According to DFT-r2SCAN, Sr2MgAu3Ga4 in P-4m2 has a bare plasma frequency ω_pl of 5.25 eV, a root mean square (RMS) electron velocity on the Fermi surface of 7.05 ×10⁵ m/s, a bulk resistivity × electron mean free path of 12.9 ×10⁻¹⁶ Ω m², a minimum plasma frequency of 4.30 eV, a largest principal plasma frequency of 5.67 eV and a ρ × λ (best axis) of 10.7 ×10⁻¹⁶ Ω m². At the DFT-r2SCAN level, Zn2Ir2CoFeNb2 in P-4m2 shows a bare plasma frequency ω_pl of 2.66 eV, a root mean square (RMS) electron velocity on the Fermi surface of 2.62 ×10⁵ m/s, a bulk resistivity × electron mean free path of 21.7 ×10⁻¹⁶ Ω m², a minimum plasma frequency of 2.40 eV, a largest principal plasma frequency of 2.79 eV and a ρ × λ (best axis) of 19.9 ×10⁻¹⁶ Ω m². At the r2SCAN+rVV10 level, BiNiLa3 in Pnma shows a bare plasma frequency ω_pl of 1.03 eV, a root mean square (RMS) electron velocity on the Fermi surface of 2.09 ×10⁵ m/s, a bulk resistivity × electron mean free path of 104 ×10⁻¹⁶ Ω m², a minimum plasma frequency of 0.64 eV, a largest principal plasma frequency of 1.38 eV and a ρ × λ (best axis) of 62.9 ×10⁻¹⁶ Ω m². According to DFT-r2SCAN, InCo2Mg6 in Immm has a bare plasma frequency ω_pl of 3.68 eV, a root mean square (RMS) electron velocity on the Fermi surface of 4.88 ×10⁵ m/s, a bulk resistivity × electron mean free path of 22.4 ×10⁻¹⁶ Ω m², a minimum plasma frequency of 3.54 eV, a largest principal plasma frequency of 3.93 eV and a ρ × λ (best axis) of 20.8 ×10⁻¹⁶ Ω m². At the DFT-r2SCAN level, Zn3Au2Zr in P6/mmm shows a bare plasma frequency ω_pl of 4.45 eV, a root mean square (RMS) electron velocity on the Fermi surface of 6.21 ×10⁵ m/s, a bulk resistivity × electron mean free path of 17.0 ×10⁻¹⁶ Ω m², a minimum plasma frequency of 3.60 eV, a largest principal plasma frequency of 5.79 eV and a ρ × λ (best axis) of 11.9 ×10⁻¹⁶ Ω m². According to DFT-r2SCAN, Al5Cu5Sr2 in Pmmm has a bare plasma frequency ω_pl of 5.06 eV, a root mean square (RMS) electron velocity on the Fermi surface of 6.54 ×10⁵ m/s, a bulk resistivity × electron mean free path of 13.6 ×10⁻¹⁶ Ω m², a minimum plasma frequency of 4.57 eV, a largest principal plasma frequency of 5.73 eV and a ρ × λ (best axis) of 11.3 ×10⁻¹⁶ Ω m². According to DFT-r2SCAN, ScV5Ru6 in Cmmm has a bare plasma frequency ω_pl of 3.67 eV, a root mean square (RMS) electron velocity on the Fermi surface of 3.45 ×10⁵ m/s, a bulk resistivity × electron mean free path of 14.6 ×10⁻¹⁶ Ω m², a minimum plasma frequency of 3.41 eV, a largest principal plasma frequency of 3.99 eV and a ρ × λ (best axis) of 12.0 ×10⁻¹⁶ Ω m². At the r2SCAN+rVV10 level, AuAg2SbTe4 in P2/m shows a bare plasma frequency ω_pl of 3.87 eV, a root mean square (RMS) electron velocity on the Fermi surface of 6.66 ×10⁵ m/s, a bulk resistivity × electron mean free path of 23.0 ×10⁻¹⁶ Ω m², a minimum plasma frequency of 2.55 eV, a largest principal plasma frequency of 4.47 eV and a ρ × λ (best axis) of 17.5 ×10⁻¹⁶ Ω m². According to DFT-r2SCAN, LaAg2Au2 in I4/mmm has a bare plasma frequency ω_pl of 4.73 eV, a root mean square (RMS) electron velocity on the Fermi surface of 7.05 ×10⁵ m/s, a bulk resistivity × electron mean free path of 16.3 ×10⁻¹⁶ Ω m², a minimum plasma frequency of 4.18 eV, a largest principal plasma frequency of 5.67 eV and a ρ × λ (best axis) of 11.9 ×10⁻¹⁶ Ω m². According to DFT-r2SCAN, Ir2PrGe2 in P4/nmm has a bare plasma frequency ω_pl of 3.95 eV, a root mean square (RMS) electron velocity on the Fermi surface of 4.66 ×10⁵ m/s, a bulk resistivity × electron mean free path of 16.0 ×10⁻¹⁶ Ω m², a minimum plasma frequency of 2.11 eV, a largest principal plasma frequency of 4.60 eV and a ρ × λ (best axis) of 12.2 ×10⁻¹⁶ Ω m². According to DFT-r2SCAN, SrZrPd2Sb2 in P-3m1 has a bare plasma frequency ω_pl of 2.31 eV, a root mean square (RMS) electron velocity on the Fermi surface of 3.14 ×10⁵ m/s, a bulk resistivity × electron mean free path of 34.4 ×10⁻¹⁶ Ω m², a minimum plasma frequency of 1.17 eV, a largest principal plasma frequency of 2.71 eV and a ρ × λ (best axis) of 25.8 ×10⁻¹⁶ Ω m². According to DFT-r2SCAN, Pd4YSr2Sb3 in P-4m2 has a bare plasma frequency ω_pl of 3.05 eV, a root mean square (RMS) electron velocity on the Fermi surface of 3.78 ×10⁵ m/s, a bulk resistivity × electron mean free path of 21.4 ×10⁻¹⁶ Ω m², a minimum plasma frequency of 2.50 eV, a largest principal plasma frequency of 3.29 eV and a ρ × λ (best axis) of 18.5 ×10⁻¹⁶ Ω m².